Simulation summary

* α-cristobalite SiO2(101) with 4.9 single silanols per nm², gain peak (mostly the O-H stretch of OH bonded to Si; the higher in wavenumber of 2 such) in the infrared difference spectrum (after less before, reacting groups only, field normal to the surface, 20 cm-1 line width) of the step O-HfCl3* + Me2NNH2 → O-HfCl2(NHNMe2)* + HCl (earlier: HfCl4 binds at O-H and loses Cl as HCl), 1.6 nm² cell: r2SCAN+rVV10 (remark: such values missed their lab check in r2SCAN+rVV10; the product may have lower forms) harmonic wavenumber 3847 cm-1